trigonal ZrMgTeO6 (space group P-31c); r2SCAN meta-GGA; rms displacement at 298 K (Mg, c): 0.089 Å; rms displacement at 298 K (Mg, perpendicular to c): 0.093 Å; rms displacement at 298 K (Zr, c): 0.119 Å; rms displacement at 298 K (Zr, perpendicular to c): 0.064 Å; rms displacement at 298 K (Te, c): 0.066 Å; rms displacement at 298 K (Te, perpendicular to c): 0.058 Å
triclinic Y2SiO7C (space group P-1), at T = 300 K; r2SCAN meta-GGA; cubic forces at classical thermal displacements percent of harmonic: 12; four phonon percent of heat carrying phonons scattering: 7; tunnelling percent of conductivity: 8
ZnIn4P4S (space group R3m); r2SCAN+rVV10 and r2SCAN; electron Frohlich coupling: 0.198; electron polaron binding: 7.5 meV; electron polaron mass: 0.11 m_e; hole Frohlich coupling: 0.500; hole polaron binding: 19 meV; hole polaron mass: 0.88 m_e
rhombohedral In3Te4 (space group R-3m); r2SCAN+rVV10 (remark: without LO-TO splitting); highest zone-center phonon frequency: 158 cm-1
orthorhombic Mg2GaO5B (space group Pbam), at T = 600 K; r2SCAN meta-GGA; cubic forces at classical thermal displacements percent of harmonic: 19; four phonon percent of heat carrying phonons scattering: 10; tunnelling percent of conductivity: 18
paradamite (Zn2AsO5H), p-type conduction; r2SCAN + spin-orbit coupling; Seebeck coefficient at 600 K (doping 1e+18 per cm³): 785 μV/K; Seebeck coefficient at 600 K (doping 1e+19 per cm³): 586 μV/K; Seebeck coefficient at 600 K (doping 1e+20 per cm³): 388 μV/K; Seebeck coefficient at 600 K (doping 1e+21 per cm³): 190 μV/K
monoclinic AuGe2S2 (space group C2/m), p-type conduction; HSE06 + spin-orbit coupling; Seebeck coefficient at 600 K (doping 1e+18 per cm³): 22 μV/K; Seebeck coefficient at 600 K (doping 1e+19 per cm³): 22 μV/K; Seebeck coefficient at 600 K (doping 1e+20 per cm³): 22 μV/K; Seebeck coefficient at 600 K (doping 1e+21 per cm³): 16 μV/K
monoclinic Y4N2Te2S (space group C2/m); HSE06 + spin-orbit coupling; undoped Seebeck coefficient (best conducting, 900 K): 71 μV/K; undoped Seebeck coefficient (second, 900 K): 198 μV/K; undoped Seebeck coefficient (third, 900 K): 562 μV/K